Computed values

compound & case & theory & remark & initial mean ICOHP of intact Ge–Ge backbonds, surface Ge later bonded to 3 added N [eV] & final-state average ICOHP of the unbroken back bonds to Ge of surface Ge atoms having 3 added N neighbors [eV] \\
\hline
clean p(2×2)-reconstructed Ge(100) surface with asymmetric (buckled) dimers after uptake of 12.5 N atoms/nm² & simulation cell with a 1.28 nm² cross-section parallel to the surface & r2SCAN+rVV10 & a rebuilt layer, which a real surface needn't reach; from a provisional projection & -5.13 & -4.74 \\